DFT results

Crystal, Case, Method, Remark, Ionisation energy (mean of both faces) [eV], Electron affinity (mean of both faces) [eV], Calculated band gap (counting any surface states) [eV]
unsupported (011) nanosheet comprising 4 cationic layers of m-ZrO2 (P21/c), no adsorbates, r2SCAN+rVV10, not checked against measurements; the k-mesh can miss a band edge, 6.39, 2.14, 4.25
unsupported (010) nanosheet comprising 6 cationic layers of m-Hf0.5Zr0.5O2 (P21/c), "cations ordered in alternating Hf and Zr planes, 2 HF per surface, in-plane cell area 27 Å²", HSE06 on r2SCAN+rVV10 geometries, not checked against measurements; sensitive to the arrangement of H; the k-mesh can miss a band edge, 8.45, 2.92, 5.53
unsupported (010) nanosheet comprising 8 cationic layers of m-HfO2 (P21/c), no adsorbates, r2SCAN+rVV10, not checked against measurements; the k-mesh can miss a band edge, 8.29, 3.98, 4.32